sapphire (Al2O3), Cl_O-Hf_Al, charge +1, spin 1/2, about C1 symmetry, nucleus: Al with 6 O at 1.81 to 1.99 Å, 3.19 Å from the atom with the most spin | r²SCAN on HSE06 geometries (remark: the isotropic part lacks core polarization) | a_iso(²⁷Al) 13.9 MHz | axial part b of the aluminum-27 hyperfine interaction (A∥ = A_iso + 2b) 0.75 MHz
wurtzite AlN, Y_Al-Y_Al, charge -1, spin 1/2, about Cs symmetry, nucleus: Al with 4 N at 1.79 to 1.92 Å, 3.28 Å from the atom with the most spin | HSE06 (remark: the isotropic part lacks core polarization) | a_iso(²⁷Al) 10.7 MHz | axial part b of the aluminum-27 hyperfine interaction (A∥ = A_iso + 2b) 0.47 MHz